DFT results

compound  symmetry  case  method  net magnetization [μB per atom]  measured
CrHf3N4  C2/m, No. 12  cell parameters taken from Ti3CrN4  optB86b-vdW  0.10  -
cubic Heusler GaMnNi2  -  -  DFT (PBEsol)  0.99  saturation moment per atom = 1.04 μB